Computed values

Q: What does HSE06 on r2SCAN geometries give for an In atom (with a share of the trapped electrons; neighbours O at 2.10, 2.12, 2.20, 2.30 and 2.39 Å; nearest metal In at 3.15 Å; 2.09 Å from the defect) at an O vacancy (charge 0; the missing O was bonded to 3 In; nearest metals In at 1.7 Å, In at 2.1 Å, In at 2.1 Å, In at 3.1 Å and In at 3.6 Å) in amorphous indium gallium zinc oxide with an atomic ratio of In:Ga:Zn = 10:1:1 (remark: such values missed their lab check, which had only other elements; a learned potential made the glass; the sign means little, as η is near 1)?
A: The quadrupole coupling C_Q of ¹¹⁵In is -169 MHz and the field-gradient asymmetry η is 0.94.